V2O(PO4) (I41/amd) was studied in r²SCAN+U, where its heat of formation equals -2.52 eV atom⁻¹.

Within r²SCAN, La4Mg2PdGe3 (Immm, no. 71) is found to have a heat of formation of -0.79 eV atom⁻¹.

palladium(II) chloride (PdCl2) (C2/c, no. 15) was studied in HSE06+D3, where its heat of formation equals -0.65 eV atom⁻¹. When PdCl2 (phase not stated) is measured, the formation enthalpy is -41 kcal/mol (298 K).

Within r²SCAN+D4, C4O2NCl3 (P21) is found to have a heat of formation of -0.26 eV atom⁻¹.

Cl2·2H2O (C2) was studied in r²SCAN+D4, where its heat of formation equals -0.81 eV atom⁻¹.

GdSiB (P-6m2, no. 187) was studied in GGA-PBE, where its heat of formation equals -0.66 eV atom⁻¹.

Within r²SCAN+U+rVV10, Mn4AsBr5 (Cm, no. 8) is found to have a heat of formation of -0.90 eV atom⁻¹.

CrO2Cl2 (Pmmn) was studied in GGA-PBE, where its heat of formation equals -1.28 eV atom⁻¹.